At the MACE-MPA-0 (machine-learned potential) level, CuAgSn2N2O2 (Pm, #6) (with the lattice vectors of CuAgGe2N2O2) (remark: without LO-TO splitting) shows a highest-frequency Γ mode without LO–TO splitting of 746 cm-1.
At the r2SCAN meta-GGA level, NiPbO3 (R-3, #148) (remark: without LO-TO splitting) shows a highest-frequency Γ mode without LO–TO splitting of 691 cm-1.
At the SevenNet-0 (machine-learned potential) level, InGa2AlAs4 (Pmm2, #25) ((100)-plane biaxial strain: +0.8%) (remark: without LO-TO splitting) shows a highest-frequency Γ mode without LO–TO splitting of 318 cm-1.
At the DFT (PBEsol) level, LiAuTe (P6_3mc, #186) (remark: without LO-TO splitting) shows a highest-frequency Γ mode without LO–TO splitting of 237 cm-1.
At the PET-OMat-S (machine-learned potential) level, Ru7Pd (Im-3m) (on the lattice of Fe7Pd) (remark: without LO-TO splitting) shows a highest-frequency Γ mode without LO–TO splitting of 331 cm-1.
According to PET-OMAD-S (machine-learned potential), Ba2AsI (R-3m, #166) (remark: without LO-TO splitting) has a highest-frequency Γ mode without LO–TO splitting of 134 cm-1.
At the HSE06 hybrid DFT level, Hf2Ru (P-3m1, #164) (remark: without LO-TO splitting) shows a highest-frequency Γ mode without LO–TO splitting of 185 cm-1.
At the MACE-MPA-0 (machine-learned potential) level, In3GaP2Sb2 (Cm, #8) (P = 1 GPa) (remark: without LO-TO splitting) shows a highest-frequency Γ mode without LO–TO splitting of 314 cm-1.